Compound, Space group, Case, Method, Result
CdHg3S2Te2, R3m, -, HISS, V/N 29.8 Å^3/atom
Al5As3GaP3, P3m1, -, r²SCAN+SOC, formation enthalpy -0.64 eV per atom
CGeTa3, Cmcm, -, DFT-PBEsol, softest optical mode frequency at q = 0 (negative if unstable) 83.03 1/cm
InGa4Sb5, R3m, +2.4% biaxial strain in the (0001) plane, CHGNet 0.3.0 (machine-learned potential), V/N 31.7 Å^3/atom